Computed values

Compound & Symmetry & System & Theory & Remark & Result \\
\hline
aqueous HF + Si(OH)$_{3}$(N(SiH$_{3}$)$_{2}$) reaction that gives SiF(OH)$_{3}$ + SiH$_{3}$(NHSiH$_{3}$) & - & undissociated species, c = 1 mol/L, pure H2O as implicit solvent only & ωB97M-V/SMD//B3LYP-D4 & checked against only a few measurements; the continuum hydrates HF too weakly & Gibbs energy of reaction at 25 °C -73.8 kJ/mol; electronic energy of reaction -60.0 kJ/mol \\
the aqueous equilibrium [Zn(H2O)6]²⁺ + C6H4NO2⁻ ⇌ [Zn(C6H4NO2)(H2O)4]⁺ + 2 H2O & - & ligand, in any protonation state: picolinate & PBE0-D3(BJ)/SMD//B3LYP-D4 with no outer waters & the same calculation in ωB97M-V/SMD missed its lab check; the method's mean absolute error on like measurements is 8.8 log units & log10 of the binding constant at 25 °C 12.3 \\
L12 AuCu$_{3}$ & #221 & - & PBEsol + Boltzmann transport & the same calculation in r2SCAN missed its lab check & electron mean free path at 295 K, as ρλ over the phonon-limited resistivity 30.4 nm; current-weighted electron mean free path at 295 K 32.5 nm \\
the reaction RuOF2* → RuOF* + F* on Ru(0001) & - & - & harmonic transition-state theory on rev-vdW-DF2 & this method missed its lab check on barriers & log10 of the forward rate constant in s⁻¹ (200 °C) 10.9; log10 of the forward rate constant in s⁻¹ (300 °C) 11.3; log10 of the forward rate constant in s⁻¹ (400 °C) 11.6; log10 of the backward rate constant in s⁻¹ (300 °C, per site at unit coverages) 9.0; log10 of the reaction probability per collision from the gas (300 °C) 0.0 \\
reduced-density amorphous InGaZnO$_{4}$ (ρ = 5.53 g cm⁻³) & - & O atom (neighbours Ga at 1.81 Å (which has 4 O), In at 2.11 Å (6 O), In at 2.34 Å (5 O); 3.36 Å from the defect) at an O vacancy (charge +2; the missing O was bonded to 1 Ga and 2 Zn; nearest metals Zn at 2.3 Å, Ga at 2.3 Å, Ga at 3.0 Å, Zn at 3.2 Å and Ga at 3.8 Å) & r2SCAN ΔSCF & not checked against measurements; a learned potential made the glass; includes a lasting rearrangement of the glass; without the cell's charged background, about 0.2 eV higher per unit of positive charge & core-level O 1s binding-energy shift (relative to its element's mean in the defect-free film) -0.16 eV \\
wolfram & #229 & [001] step on the (110) surface, obtained from the unreconstructed stepped (310) surface with single-layer steps and 4.5 Å terraces & LDA on rescaled PBEsol geometries & such dipoles came out smaller than the few measured ones & step dipole moment per period (positive if it lowers the work function) 0.286 D \\
P-covered θ-CuAl$_{2}$(001) surface with Al termination (atomic P adlayer) & - & lateral cell area: 1.46 nm² & RPBE//rev-vdW-DF2 & not checked against measurements; lies above a mixture of thinner and denser layers in rev-vdW-DF2 & mean formation energy per adsorbate (2.7 per nm², against PH3(g) and H2(g)) -1.27 eV \\
α-quartz silicon dioxide & - & interstitial platinum, charge 0, atom: Si with 4 O at 1.64 to 1.80 Å and 1 Pt at 2.31 Å, 2.3 Å from the defect & r2SCAN ΔSCF & such values missed their lab check; the frozen core may make Si's shifts 10 to 20% too large & core-level Si 2p binding-energy shift (relative to the perfect crystal) -0.58 eV; initial-state part of the Si 2p shift (relative to the perfect crystal) -0.03 eV; final-state (screening) part of the Si 2p shift (relative to the perfect crystal) -0.55 eV \\
H-terminated Si(111) (one H per surface Si atom) & - & band of the antisymmetric deformation of CH3 bonded to C (mixed with the scissor of CH2 bonded to C and N; 7 modes per cell) at the reacting site after the step Si-H* + Hf(NEtMe)4 → Si-Hf(NEtMe)3* + HNEtMe, A$_{cell}$ = 1.2 nm² & r2SCAN+rVV10 & the product may have lower forms & share of the named motion in the band 65 % \\
gas-phase DEA reaction ReI$_{3}$ + e⁻ → ReI$_{2}$⁻ + I & - & - & r2SCAN-D4//ωB97X-D3(BJ) & not checked against measurements & thermochemical threshold energy at 0 K 0.29 eV \\
wet-etch reaction in which aqueous HF$_{2}$⁻ breaks the Si-Si bond of silicon modeled as a Si(OH)$_{3}$-SiH$_{3}$ cluster & - & no further explicit waters, etchant at 1 mol/L, associative path & r2SCAN-D4/SMD//B3LYP-D4 & this method missed its lab check; with so few waters the separated reactants lie too high, so the etchant seems too reactive & Gibbs energy of the reactant complex relative to the separated reactants (25 °C) -13.8 kJ/mol; Gibbs energy of the first transition state relative to the separated reactants (Si-F forms, 25 °C) 24.5 kJ/mol; Gibbs energy of the intermediate relative to the separated reactants (adduct, 25 °C) 8.1 kJ/mol; Gibbs energy of the second transition state relative to the separated reactants (Si-Si breaks and 2 H transfers, 25 °C) 37.9 kJ/mol; Gibbs energy of the product complex relative to the separated reactants (25 °C) -105.2 kJ/mol \\
the gas-phase reaction ZrCp2(NMe2)2 → ZrCp2H(NMe2) + MeN=CH2 & - & - & PBE0-D3(BJ) & not checked against measurements & activation enthalpy at 298 K (one step) 196.6 kJ/mol; activation entropy at 298 K and 1 bar (one step) -6 J/(mol K) \\
a-Si$_{2}$N$_{2}$O & - & reaction Si-O + H2 → Si-H + H-O of one molecule with one Si-O bond, a single 1.64 Å bond, picked for its low TS energy, between the attacked Si (bound to 1 O, 3 N) and the leaving O (bound to 2 Si, bond angle 115°) & rev-vdW-DF2 on r2SCAN+rVV10 geometries & barely checked against measurements; a learned potential made the glass; probably about 0.2 eV too low, to judge by coupled cluster on molecules; the attacked bond doesn't fully break & transition-state energy (relative to the free gas and the empty glass) 1.65 eV; activation barrier (from the molecule's lowest state beside the bond) 1.62 eV \\
MoOBr$_{4}$(ads) on Mo(110) & - & - & rev-vdW-DF2 & some starts fell apart, so it may be short-lived & zero-point energy change on adsorption 0 eV; net Bader charge on the adsorbate -2.09 e; work function change on adsorption (one adsorbate per 1.12 nm²) 0.47 eV; highest harmonic wavenumber of the adsorbate 446 cm-1 \\
beta-Si3N4 & P63/m & Bi on Si's site, net spin 0 μB at charge +1 and 1 μB at charge 0 & HISS + one-dimensional multiphonon theory with HSE06 coupling & one charge is never the lowest (negative U); such values missed their lab check badly, and real capture can be far faster & direct multiphonon capture cross-section at 300 K (hole capture at charge 0) 5.7e-22 cm² \\
PF adspecies on the Si termination of CoSi$_{2}$(111) & - & - & r2SCAN+rVV10//rev-vdW-DF2 & the same calculation in rev-vdW-DF2 missed its lab check & formation energy (against HF(g), PH3(g) and H2(g)) -1.14 eV \\